Computed values

At the RPBE on r2SCAN geometries level, Co diffusion via vacancies in W (Pm-3n) (on W's site, paired with a vacancy of W) shows a magnetic moment of Co (at the transition state) of 0.77 μB.

At the CCSD(T)//ωB97X-D3(BJ) level, the gas-phase DEA reaction SiH3SiH + e⁻ → Si(SiH3) + H⁻ (remark: not checked against measurements) shows a thermochemical threshold energy at 0 K of 2.47 eV.

According to r2SCAN+rVV10//rev-vdW-DF2, the surface step NH3* + O* ⟶ NH2* + OH* on C54-type TiSi2(111) terminated by Si (remark: the same calculation in rev-vdW-DF2 missed its lab check) has an activation barrier from the separately adsorbed reactants of 0.68 eV.

At the LAK on r2SCAN geometries level, an O atom (bonded to 1 In, 1 Ga and 1 Zn; 3.98 Å from the defect) at an O vacancy holding one H (charge -1; as H on metal; the missing O was bonded to 1 In, 1 Ga and 1 Zn; nearest metals Ga at 1.4 Å, In at 1.7 Å, Zn at 2.2 Å, Zn at 3.3 Å and In at 3.5 Å) in a-InGaZnO4 (remark: such values missed their lab check; a learned potential made the glass; metals trap two of the electrons, and in HSE06 such forms are almost never as stable as charge +1) shows a quadrupole coupling C_Q of ¹⁷O of 5.36 MHz.

According to ωB97M-V//ωB97X-D3(BJ), the removal of C6H6 from gaseous Mo(C6H6)(CO) to leave Mo(CO) (remark: not checked against measurements) has a bond dissociation energy at 0 K of 2.70 eV.

According to LDA, wurtzite AlN with Mg on 12.5% of the cation sites and Zr on 12.5% of the cation sites (stress-free, one quasi-random Al36Mg6Zr6N48 cell, lowest unconstrained path found for polarization reversal in 48 formula units) (remark: not checked against measurements) has a switching barrier of 66.1 meV per formula unit.

According to r2SCAN+rVV10, the reaction Si-O + NH3 → Si-NH2 + H-O of one molecule with one Si-O bond in amorphous organosilicate dielectric (SiCOH) averaging 0.33 methyl groups per silicon atom (simulated as Si30C10O55H30) (at one 1.62 Å bond picked as typical, with the attacked Si bonded to 4 O, and the leaving O to 2 Si at an angle of 137° to the bond) (remark: this method missed its lab check on reaction energies; the glass is a bond-switching model) has a free energy of reaction (each gas at 1 bar, 25 °C) of 1.74 eV, a free energy of reaction (each gas at 1 bar, 400 °C) of 2.35 eV and a free energy of reaction (each gas at 1 bar, 900 °C) of 3.12 eV.

According to transition-state theory on optB88-vdW//r2SCAN+rVV10, the reaction [C5H9O2]* + MoCl5 → Cl* + [C5H9O2]MoCl4 at a full inhibitor layer of pivalic acid (bound by tBuCOOH + OH* → C5H9O2* + H2O; 3.6 per nm²), less one molecule per cell, on amorphous Al2O3 with 7.2 OH per nm² (1.11 nm² cell, gas at 10 Pa) (remark: not checked against measurements; from a constrained structure, not a true saddle; one patch of a glass that a learned potential made; the slab has a lower form; with estimated vibrations) has a log10 of the rate constant of the reaction from the adsorbed state in s⁻¹ (400 °C) of 2.2.

According to ωB97M-V/SMD//B3LYP-D4 with 12 explicit outer waters, [In(C2H7NO)(H2O)4]³⁺(aq) (octahedral, singlet, ligand bound by 1 alcohol OH and 1 amine N, protonated at coordinated alcohol O; ligand, in any protonation state: ethanolamine) (remark: a structure keeps a stray imaginary mode) has a total intrinsic atomic orbital charge on the outer waters of 0.84 e.

According to r2SCAN, Au5Ba (P6/mmm) (r2SCAN structure) has a mean Fermi velocity of 8.53 ×10⁵ m/s.

At the r2SCAN + transition-state theory with a kT/h prefactor level, model 2 of the a-SiO2/a-InGaZnO4 interface with a nearby oxygen vacancy (5.4 Å into the amorphous SiO2 from interface 1, total charge 0, reaction: Si-Si + H2 → Si-H + H-Si) (remark: one path at one site in one model; may include a change elsewhere in the stack; not checked against measurements) shows a log10 of the zero-point-corrected forward rate per second (at 125 °C) of -14.1, a log10 of the zero-point-corrected forward rate per second (at 400 °C) of -2.8, a log10 of the zero-point-corrected reverse rate per second (at 125 °C) of -18.2 and a log10 of the zero-point-corrected reverse rate per second (at 400 °C) of -5.3.

At the ωB97M-V//ωB97X-D3(BJ) level, gaseous SnH(NMe2) (name: (dimethylamido)hydridotin) shows a Sn 5p share of the orbital emptied by vertical ionization of 48 %, a Sn 5s share of the orbital emptied by vertical ionization of 24 %, a H 1s share of the orbital emptied by vertical ionization of 20 % and a root-mean-square radius of the orbital emptied by vertical ionization of 1.8 Å.